{"formula": "In6WO12", "sg": "R-3", "case": "+0.8% biaxial strain in the (10-10) plane", "xc": "r²SCAN", "calculated E_g^dir [eV]": 2.672}
{"formula": "ordered AlSe0.5S0.5", "case": "two-dimensional (2D) nanosheet, keeping the Ga2SeS lattice", "xc": "HSE06@PBE", "calculated E_g^dir [eV]": 3.448}